Calculated properties

Li2MoO4 (Fddd) (no spin) was studied in r2SCAN, where its volumetric mass density equals 2.68 g cm⁻³ and its cohesive energy (E_coh) equals 5.16 eV atom⁻¹. Measurements on Li2MoO4 (R-3) find a density of 3.03 g/cm³ (single crystal).